NaKO2 [P6_3/mmc] was studied in B3LYP, where its formation energy per atom equals -1.2 eV per atom.
Within DFT-r2SCAN, Al2Mo3Si4 [C222] is found to have a formation energy per atom of -0.4 eV per atom.
Within DFT-r2SCAN, Y2ZrO5 [Cmcm] is found to have a formation energy per atom of -3.8 eV per atom.
Ra2N [R-3m] was studied in optB86b-vdW, where its formation energy per atom equals -0.4 eV per atom.
W2ZrN4 [P-31m] was studied in DFT-r2SCAN, where its formation energy per atom equals -1.0 eV per atom.
Within r2SCAN+U, Cu3HfTa3O11 [Cc] is found to have a formation energy per atom of -2.6 eV per atom.
PdTl4I6 [P4/mnc] was studied in r2SCAN+rVV10, where its formation energy per atom equals -0.5 eV per atom.
Within r2SCANh, Zn3Si2As6H4 [I2_12_12_1] is found to have a formation energy per atom of -0.2 eV per atom.
MnNaHTe [P-6m2] was studied in r2SCAN+rVV10, where its formation energy per atom equals -0.4 eV per atom.
Within DFT-r2SCAN, YHfN2 [R-3m] is found to have a formation energy per atom of -2.0 eV per atom.
GaMgSiAs3 [C222_1] was studied in r2SCAN+rVV10, where its formation energy per atom equals -0.4 eV per atom.
BiBaCs [Pnma] was studied in DFT-r2SCAN, where its formation energy per atom equals -0.9 eV per atom.
PaSmO4 [P4/mmm] was studied in DFT-HSE06, where its formation energy per atom equals -3.8 eV per atom.
Within vdW-DF3-opt2, 3R-tantalum disulfide is found to have a formation energy per atom of -1.1 eV per atom. As measured, TaS2 (phase not stated) has a formation enthalpy of -354 kJ/mol (298.15 K).
Within DFT-r2SCAN, B2P2O7F2 [P1] is found to have a formation energy per atom of -2.6 eV per atom.
Within DFT-r2SCAN, AlInN2 [I-42d] is found to have a formation energy per atom of -0.8 eV per atom.